{"compound": "CeCu3Al6", "space_group": "Amm2", "method": "PBE", "E_form [eV per atom]": -0.24}
{"compound": "Na6MgS4", "space_group": "P6_3mc", "system": "compare: mixture", "method": "PBE", "volume per atom (PBE) [A^3/atom]": 22.69, "formation energy ΔE_f at the Perdew–Burke–Ernzerhof level [eV per atom]": -1.159}
{"compound": "LaNiIrAs2", "space_group": "P4/nmm", "method": "r2SCAN", "crystallographic density D_x [g/cm³]": 9.88, "energy relative to competing phases [meV per atom]": 8, "atomisation energy per atom [eV per atom]": 5.20, "N(E_F) [per eV per atom]": 0.47}
{"compound": "FePtF6", "space_group": "R-3", "method": "r2SCAN+U", "crystallographic density D_x [g/cm³]": 5.99, "energy relative to competing phases [meV per atom]": 45}
{"compound": "PbSn2ClF5", "space_group": "Cm", "method": "HSE06", "calculated energy band gap [eV]": 3.97}
{"compound": "MnFeBO4", "space_group": "Pnma", "method": "r2SCAN", "calculated energy band gap [eV]": 0.42}
{"compound": "Cs3NiO2(O2)2", "space_group": "P-1", "method": "r2SCAN+U", "mean atomic volume [A^3/atom]": 24.2}
{"compound": "MnFeRuSb", "space_group": "F-43m", "method": "r2SCAN", "E_form [eV per atom]": -0.03}
{"compound": "Th4Ni3Pt", "space_group": "Pmc21", "method": "r2SCAN", "mean atomic volume [A^3/atom]": 22.4}
{"compound": "Re2Os2IrAl5", "space_group": "P4mm", "method": "r2SCAN", "crystallographic density D_x [g/cm³]": 13.01, "energy relative to competing phases [meV per atom]": 20, "atomisation energy per atom [eV per atom]": 6.22, "N(E_F) [per eV per atom]": 0.28}
{"compound": "Rb2LiNbS4", "space_group": "Fddd", "method": "r2SCAN+rVV10", "net magnetization [μB/atom]": 0.00}
{"compound": "CaCoO2", "space_group": "R-3m", "method": "r2SCAN+U", "crystallographic density D_x [g/cm³]": 4.74, "energy relative to competing phases [meV per atom]": 45}